DFT results

[B2GP-PLYP-D3(BJ)//ωB97X-D3(BJ)] dissociative attachment process e + InClBr2 → Cl + InBr2⁻ in the gas phase (remark: not checked against measurements): thermodynamic energy threshold E_thr at 0 K = 0.23 eV
[r²SCAN-D4//ωB97X-D3(BJ)] loss of O⁻ from ZrOBr on gas-phase electron attachment to leave neutral ZrBr (remark: not checked against measurements; a ground state's spin is unsure): thermodynamic energy threshold E_thr at 0 K = 6.33 eV
[CCSD(T)//ωB97X-D3(BJ)] electron-induced dipolar dissociation of gaseous CCl3I into Cl⁻ and CCl2I⁺ (remark: not checked against measurements): thermodynamic energy threshold E_thr at 0 K = 7.15 eV
[CCSD(T)//ωB97X-D3(BJ)] gas-phase dissociative ionization e⁻ + SiBr(OMe)2 → SiBr(OMe)⁺ + OCH3 + 2 e⁻ (remark: not checked against measurements): thermodynamic energy threshold E_thr at 0 K = 11.90 eV
[r²SCAN-D4//ωB97X-D3(BJ)] gas-phase ion-pair formation e⁻ + MoO2Cl2(SMe2) → MoO2Cl2⁻ + Me2S⁺ + e⁻ (remark: not checked against measurements): thermodynamic energy threshold E_thr at 0 K = 6.56 eV
[PBE0-D3(BJ)//ωB97X-D3(BJ)] loss of F⁻ from SiFCl on gas-phase electron attachment to leave neutral SiCl (remark: not checked against measurements): thermodynamic energy threshold E_thr at 0 K = 2.91 eV
[PBE0-D3(BJ)//ωB97X-D3(BJ)] gas-phase DI channel e⁻ + IrO2(OH) → 2e⁻ + IrO(OH)⁺ + O (remark: not checked against measurements): thermodynamic energy threshold E_thr at 0 K = 14.13 eV
[ωB97M-V//ωB97X-D3(BJ)] the gas-phase dissociative ionization e⁻ + MoCp2(NH2)2 → MoCp2(NH2) + NH2⁺ + 2 e⁻ (remark: not checked against measurements): thermodynamic energy threshold E_thr at 0 K = 13.09 eV
[ωB97M-V//ωB97X-D3(BJ)] the gas-phase dissociative ionization e⁻ + SiMeBr → SiBr⁺ + CH3 + 2 e⁻ (remark: not checked against measurements): thermodynamic energy threshold E_thr at 0 K = 10.27 eV
[PBE0-D3(BJ)//ωB97X-D3(BJ)] the gas-phase dissociative electron attachment e⁻ + InMe2(OAc) → InMe2⁻ + OAc (remark: not checked against measurements): thermodynamic energy threshold E_thr at 0 K = 3.18 eV
[ωB97M-V//ωB97X-D3(BJ)] loss of H⁻ from InH3 on gas-phase electron attachment to leave neutral InH2 (remark: not checked against measurements): thermodynamic energy threshold E_thr at 0 K = 2.30 eV
[B2GP-PLYP-D3(BJ)//ωB97X-D3(BJ)] gas-phase dissociative electron attachment e⁻ + ZnEt(nBu) → Zn(nBu) + C2H5⁻ (remark: not checked against measurements): thermodynamic energy threshold E_thr at 0 K = 3.12 eV
[PBE0-D3(BJ)//ωB97X-D3(BJ)] the gas-phase dissociative ionization e⁻ + ZnO → Zn⁺ + O + 2 e⁻ (remark: not checked against measurements; the neutral has a lower form): thermodynamic energy threshold E_thr at 0 K = 10.49 eV
[PBE0-D3(BJ)//ωB97X-D3(BJ)] gas-phase dissociative electron attachment e⁻ + SiH2(iBu) → SiH2⁻ + iBu (remark: not checked against measurements): thermodynamic energy threshold E_thr at 0 K = 1.54 eV
[r²SCAN-D4//ωB97X-D3(BJ)] the gas-phase dissociative electron attachment e⁻ + SiMe3(CF3) → SiMe2(CF3)⁻ + CH3 (remark: not checked against measurements): thermodynamic energy threshold E_thr at 0 K = 2.15 eV
[ωB97M-V//ωB97X-D3(BJ)] gas-phase DI channel e⁻ + SiHBr2I → 2e⁻ + SiHBr2⁺ + I (remark: not checked against measurements): thermodynamic energy threshold E_thr at 0 K = 10.59 eV